formula  space group  method  reflectivity at 450 nm [%]  reflectivity at 550 nm [%]  reflectivity at 633 nm [%]  reflectivity at 650 nm [%]
orthorhombic Rh5PdZn6  Cmmm  r2SCAN  52  52  51  51
rhombohedral Sb3As2  R-3m  r2SCAN+rVV10  92  93  93  93
orthorhombic MoNi6Sb  Pmm2  r2SCAN  63  64  65  64
tetragonal Ca2MgPt4Ga3  P-4m2  r2SCAN  53  64  65  66
monoclinic Rh3Zn  C2/m  r2SCAN  69  70  72  72
tetragonal Sc2MgPd  P4/mmm  r2SCAN  42  50  56  57
hexagonal BaPuN2  P6_3/mmc  r2SCAN  26  26  32  33
tetragonal ZrRhAu  I4mm  r2SCAN  47  43  40  39
tetragonal Ta5W4Ir  P4/mmm  r2SCAN  50  55  60  61
ZrIrPdGa  I-4m2  r2SCAN  53  55  54  54
tetragonal Ti8Cu3Zn  P4/mmm  r2SCAN  55  61  59  59
Sr2Pd3Zn2  C2/m  r2SCAN  44  47  52  53
Y4HfIr5  P4/mmm  r2SCAN  33  50  59  60
cubic La4Pd12Ga  Im-3m  r2SCAN  49  47  44  44
tetragonal CaY2Ga2  P4/mbm  r2SCAN  36  57  63  62
SrPt3Ge  Cmcm  r2SCAN  52  52  55  56
tetragonal Zr12TiIn3  P4/mmm  r2SCAN  55  57  59  60
Hf2TiZn5  I4/mmm  r2SCAN  51  52  58  58
tetragonal ZrRh5As  P4/mmm  r2SCAN  57  54  51  51
SrLaPt2Ge4  Amm2  r2SCAN  45  45  46  46
trigonal BaMgIn2Ga2  P-3m1  r2SCAN  64  66  67  67
tetragonal SrMg2PtIn  I4mm  r2SCAN  54  68  71  73
tetragonal Ni2RhPt  I-4m2  r2SCAN  65  72  73  73
tetragonal Sc3Ga2Al  P4/mmm  r2SCAN  57  59  60  60